At the revPBE level, CoSi in Fm-3m (remark: doubtful: it includes the strain energy of another functional's geometry) shows an energy difference ΔE with respect to the P213 phase of 699.9 meV per atom.